Calculated properties

Q: What does r2SCAN meta-GGA give for NbMn4In in F-43m?
A: The orbital-resolved DOS at E_F for Nb 4d (eV⁻¹ per Nb atom) is 0.97, the orbital-resolved DOS at E_F for Mn 3d (eV⁻¹ per Mn atom) is 0.80, the orbital-resolved DOS at E_F for In 5s (eV⁻¹ per In atom) is 0.034 and the orbital-resolved DOS at E_F for In 5p (eV⁻¹ per In atom) is 0.39.

Task: estimate the r2SCAN meta-GGA result for Y2Ag5Zn5 in Pmmm.
Answer: orbital-resolved DOS at E_F for Y 4d (eV⁻¹ per Y atom) 1.24, orbital-resolved DOS at E_F for Ag 4d (eV⁻¹ per Ag atom) 0.049 and orbital-resolved DOS at E_F for Zn 3d (eV⁻¹ per Zn atom) 0.007

Task: estimate the r²SCAN+rVV10 result for Ca8BiSb5 in I-4.
Answer: orbital-resolved DOS at E_F for Ca 3d (eV⁻¹ per Ca atom) 0.30, orbital-resolved DOS at E_F for Bi 6s (eV⁻¹ per Bi atom) 0.005, orbital-resolved DOS at E_F for Bi 6p (eV⁻¹ per Bi atom) 1.69, orbital-resolved DOS at E_F for Sb 5s (eV⁻¹ per Sb atom) 0.006 and orbital-resolved DOS at E_F for Sb 5p (eV⁻¹ per Sb atom) 1.06

Task: estimate the r2SCAN meta-GGA result for Ta2Nb4C3As3 in C2/c.
Answer: orbital-resolved DOS at E_F for Ta 5d (eV⁻¹ per Ta atom) 0.39, orbital-resolved DOS at E_F for Nb 4d (eV⁻¹ per Nb atom) 0.53, orbital-resolved DOS at E_F for C 2p (eV⁻¹ per C atom) 0.076, orbital-resolved DOS at E_F for As 4s (eV⁻¹ per As atom) 0.015 and orbital-resolved DOS at E_F for As 4p (eV⁻¹ per As atom) 0.15

Task: estimate the r2SCAN meta-GGA result for NiPd3As8 in R-3.
Answer: orbital-resolved DOS at E_F for Ni 3d (eV⁻¹ per Ni atom) 0.20, orbital-resolved DOS at E_F for Pd 4d (eV⁻¹ per Pd atom) 0.068, orbital-resolved DOS at E_F for As 4s (eV⁻¹ per As atom) 0.018 and orbital-resolved DOS at E_F for As 4p (eV⁻¹ per As atom) 0.18

Task: estimate the r²SCAN+rVV10 result for La4BiAs3 in Pmmm.
Answer: orbital-resolved DOS at E_F for La 5d (eV⁻¹ per La atom) 0.032, orbital-resolved DOS at E_F for La 4f (eV⁻¹ per La atom) 0.011, orbital-resolved DOS at E_F for Bi 6s (eV⁻¹ per Bi atom) 0.00, orbital-resolved DOS at E_F for Bi 6p (eV⁻¹ per Bi atom) 0.077, orbital-resolved DOS at E_F for As 4s (eV⁻¹ per As atom) 0.00 and orbital-resolved DOS at E_F for As 4p (eV⁻¹ per As atom) 0.033

Task: estimate the r2SCAN meta-GGA result for Rh4Pt4Sb in I4/mmm.
Answer: orbital-resolved DOS at E_F for Rh 4d (eV⁻¹ per Rh atom) 1.33, orbital-resolved DOS at E_F for Pt 5d (eV⁻¹ per Pt atom) 0.66, orbital-resolved DOS at E_F for Sb 5s (eV⁻¹ per Sb atom) 0.092 and orbital-resolved DOS at E_F for Sb 5p (eV⁻¹ per Sb atom) 0.12

Q: What does r2SCAN meta-GGA give for Zr2TiSn in P4/mmm?
A: The orbital-resolved DOS at E_F for Zr 4d (eV⁻¹ per Zr atom) is 0.96, the orbital-resolved DOS at E_F for Ti 3d (eV⁻¹ per Ti atom) is 0.91, the orbital-resolved DOS at E_F for Sn 5s (eV⁻¹ per Sn atom) is 0.014 and the orbital-resolved DOS at E_F for Sn 5p (eV⁻¹ per Sn atom) is 0.29.

Task: estimate the r2SCAN meta-GGA result for BaZn13 in Fm-3c.
Answer: orbital-resolved DOS at E_F for Ba 5d (eV⁻¹ per Ba atom) 0.50 and orbital-resolved DOS at E_F for Zn 3d (eV⁻¹ per Zn atom) 0.005

Task: estimate the r2SCAN meta-GGA result for TiNb2Zn6 in P6/mmm.
Answer: orbital-resolved DOS at E_F for Ti 3d (eV⁻¹ per Ti atom) 1.32, orbital-resolved DOS at E_F for Nb 4d (eV⁻¹ per Nb atom) 0.91 and orbital-resolved DOS at E_F for Zn 3d (eV⁻¹ per Zn atom) 0.018

Q: What does r²SCAN+rVV10 give for HgPtCl5 in C2/c?
A: The orbital-resolved DOS at E_F for Hg 5d (eV⁻¹ per Hg atom) is 0.002, the orbital-resolved DOS at E_F for Pt 5d (eV⁻¹ per Pt atom) is 0.25 and the orbital-resolved DOS at E_F for Cl 3p (eV⁻¹ per Cl atom) is 0.045.

Task: estimate the r2SCAN meta-GGA result for TaPd12Zn3 in P4/mmm.
Answer: orbital-resolved DOS at E_F for Ta 5d (eV⁻¹ per Ta atom) 0.64, orbital-resolved DOS at E_F for Pd 4d (eV⁻¹ per Pd atom) 0.81 and orbital-resolved DOS at E_F for Zn 3d (eV⁻¹ per Zn atom) 0.018

Task: estimate the r2SCAN meta-GGA result for Mg4Pd2GeSi in P-6m2.
Answer: orbital-resolved DOS at E_F for Pd 4d (eV⁻¹ per Pd atom) 0.16, orbital-resolved DOS at E_F for Ge 4s (eV⁻¹ per Ge atom) 0.040, orbital-resolved DOS at E_F for Ge 4p (eV⁻¹ per Ge atom) 0.48 and orbital-resolved DOS at E_F for Si 3p (eV⁻¹ per Si atom) 0.52

Task: estimate the r2SCAN meta-GGA result for MgIrPtGa in F-43m.
Answer: orbital-resolved DOS at E_F for Ir 5d (eV⁻¹ per Ir atom) 0.57, orbital-resolved DOS at E_F for Pt 5d (eV⁻¹ per Pt atom) 0.42, orbital-resolved DOS at E_F for Ga 4s (eV⁻¹ per Ga atom) 0.029 and orbital-resolved DOS at E_F for Ga 4p (eV⁻¹ per Ga atom) 0.26

Q: What does r²SCAN+rVV10 give for Tb5Sb3 in P6_3/mcm?
A: The orbital-resolved DOS at E_F for Tb 5d (eV⁻¹ per Tb atom) is 0.97, the orbital-resolved DOS at E_F for Sb 5s (eV⁻¹ per Sb atom) is 0.006 and the orbital-resolved DOS at E_F for Sb 5p (eV⁻¹ per Sb atom) is 0.082.

Task: estimate the r2SCAN meta-GGA result for Chevrel phase CaMo6Se8.
Answer: orbital-resolved DOS at E_F for Ca 3d (eV⁻¹ per Ca atom) 0.10, orbital-resolved DOS at E_F for Mo 4d (eV⁻¹ per Mo atom) 0.88 and orbital-resolved DOS at E_F for Se 4p (eV⁻¹ per Se atom) 0.32

Q: What does r2SCAN meta-GGA give for Y3Pd3Ga in C2/m?
A: The orbital-resolved DOS at E_F for Y 4d (eV⁻¹ per Y atom) is 0.83, the orbital-resolved DOS at E_F for Pd 4d (eV⁻¹ per Pd atom) is 0.16, the orbital-resolved DOS at E_F for Ga 4s (eV⁻¹ per Ga atom) is 0.044 and the orbital-resolved DOS at E_F for Ga 4p (eV⁻¹ per Ga atom) is 0.77.

Q: What does r2SCAN meta-GGA give for Ag7SbSe6 in R3?
A: The orbital-resolved DOS at E_F for Ag 4d (eV⁻¹ per Ag atom) is 0.030, the orbital-resolved DOS at E_F for Sb 5s (eV⁻¹ per Sb atom) is 0.007, the orbital-resolved DOS at E_F for Sb 5p (eV⁻¹ per Sb atom) is 0.006 and the orbital-resolved DOS at E_F for Se 4p (eV⁻¹ per Se atom) is 0.12.

Task: estimate the r2SCAN meta-GGA result for ScMg6Ag in P4/mmm.
Answer: orbital-resolved DOS at E_F for Sc 3d (eV⁻¹ per Sc atom) 1.51 and orbital-resolved DOS at E_F for Ag 4d (eV⁻¹ per Ag atom) 0.030

Task: estimate the r2SCAN meta-GGA result for V2WRu in P4/mmm.
Answer: orbital-resolved DOS at E_F for V 3d (eV⁻¹ per V atom) 0.48, orbital-resolved DOS at E_F for W 5d (eV⁻¹ per W atom) 0.24 and orbital-resolved DOS at E_F for Ru 4d (eV⁻¹ per Ru atom) 0.25

Q: What does r2SCAN meta-GGA give for Ta2Co3Ni3 in Pmmm?
A: The orbital-resolved DOS at E_F for Ta 5d (eV⁻¹ per Ta atom) is 0.11, the orbital-resolved DOS at E_F for Co 3d (eV⁻¹ per Co atom) is 0.80 and the orbital-resolved DOS at E_F for Ni 3d (eV⁻¹ per Ni atom) is 0.46.

Task: estimate the r2SCAN meta-GGA result for Cs3ZnF6 in C2/m.
Answer: orbital-resolved DOS at E_F for Zn 3d (eV⁻¹ per Zn atom) 1.22 and orbital-resolved DOS at E_F for F 2p (eV⁻¹ per F atom) 0.59

Task: estimate the r2SCAN meta-GGA result for TiCuZnGa in Pmmm.
Answer: orbital-resolved DOS at E_F for Ti 3d (eV⁻¹ per Ti atom) 1.44, orbital-resolved DOS at E_F for Cu 3d (eV⁻¹ per Cu atom) 0.22, orbital-resolved DOS at E_F for Zn 3d (eV⁻¹ per Zn atom) 0.012, orbital-resolved DOS at E_F for Ga 4s (eV⁻¹ per Ga atom) 0.012 and orbital-resolved DOS at E_F for Ga 4p (eV⁻¹ per Ga atom) 0.30

Q: What does r2SCAN meta-GGA give for Ti3V2Ga6 in Pmmn?
A: The orbital-resolved DOS at E_F for Ti 3d (eV⁻¹ per Ti atom) is 1.14, the orbital-resolved DOS at E_F for V 3d (eV⁻¹ per V atom) is 0.99, the orbital-resolved DOS at E_F for Ga 4s (eV⁻¹ per Ga atom) is 0.016 and the orbital-resolved DOS at E_F for Ga 4p (eV⁻¹ per Ga atom) is 0.16.